First-principles data

| compound | system | method | remark | smallest bond length between Si of the adsorbate and Mo of the surface [Å] |
|---|---|---|---|---|
| atomic Si adsorbed on Si-terminated tetragonal MoSi2(112) precovered with 14.5 O per nm² | 1.24 nm² cell | rev-vdW-DF2 | the surface itself rearranges; the layer rearranges into a higher form than its reference, and a lower one may exist; the layer has a lower arrangement that the search missed; may include a further rebuilding of the surface | 2.41 |